At the PBEsol0 level, monoclinic CdMnTe2 [Cm] ((001) plane strained biaxially by -0.75%) shows a maximum local spin moment of 4.417 μB. According to DFT-r2SCAN, orthorhombic Ba5MoV4O15 [Cmmm] has a maximum local spin moment of 1.460 μB. At the PBE+rVV10L+U level, rhombohedral manganese sulfide [R-3m] ([0001] axis strained uniaxially by -0.8%) shows a maximum local spin moment of 4.526 μB, a strain energy of 0.407 meV atom⁻¹ and a uniaxial stress (tension positive) of -0.842 GPa. When unstrained MnS (α, Fm-3m) is measured, the ordered moment is 5 μB (for Mn, low temperature, neutron diffraction). At the PBE+U level, tetragonal Sr8VPt3O16 [I-4] shows a maximum local spin moment of 0.990 μB.